[DFT-PBE] MoZrSe4 [#187], pressurized to 6 GPa: D(EF) = 0.270 states/eV per atom
[DFT-PBE] ditantalum pentoxide (Ta2O5) [#65], +2.25% isotropic strain within the (001) plane: softest optical mode frequency at q = 0 (negative if unstable) = -103.7 cm^-1, ε∞ (isotropic average) = 5.492, orientationally averaged refractive index in the long-wavelength limit = 2.344 [lab value: unstrained Ta2O5 (phase not stated): electronic permittivity 4.8, refractive index 2.27 (at 488 nm)]
[DFT-r2SCAN] TiGe3O8 [#12], +2% isotropic strain within the (010) plane: longest O bond length in the first coordination shell = 2.020 Å, strain perpendicular to the (010) plane = -1.192 %
[DFT-PBE] ZrIn2N2S2 [#187], pressurized to 4 GPa: atomic volume = 17.5 Å³ per atom
[DFT-PBE] BCT-zinc monoxide, +1% isotropic strain within the (001) plane (remark: doubtful): static dielectric constant κ = 10.4 [lab value: unstrained ZnO (P63mc): static permittivity 8.75]
[DFT-r2SCAN] plumbous oxide (PbO), 2D sheet (remark: doubtful: two programs disagree under PBEsol): hole eff. mass (directional harmonic avg.) = 0.657 m_e
[DFT (LDA)] zinc-blende cadmium(II) telluride: G_VRH = 15.82 GPa, isotropic Young's modulus in the Voigt–Reuss–Hill (VRH) scheme = 42.69 GPa, elastic stiffness constant C11 = 59.78 GPa, elastic stiffness constant C12 = 40.79 GPa, elastic stiffness constant C44 = 22.27 GPa [lab value: shear modulus 14.2 GPa, Young's modulus 37 GPa (zincblende), C11 53.3 GPa (zinc blende), C12 37.4 GPa (293 K), C44 19.9 GPa (cubic, single crystal)]
[PBE0@PBE] Ga4SeS3 [#156]: calculated bandgap energy = 2.79 eV
[SevenNet-0 (machine-learned potential)] AgAuPd2 [#25]: softest optical mode frequency at q = 0 (negative if unstable) = 52.77 cm^-1
[PBE0@PBE] GeSi5N8 [Pm]: calculated lowest direct bandgap = 6.347 eV
[HSE06@PBE] GaInZn4O7 [#194]: calculated bandgap energy = 2.67 eV [lab value: GaInZn4O7 (amorphous): optical gap 2.85 eV (298 K, nominal target composition, film Zn content differs, Tauc plot)]
[DFT-r2SCAN] B3P2As [#119]: conduction-band effective mass = 0.32 m_e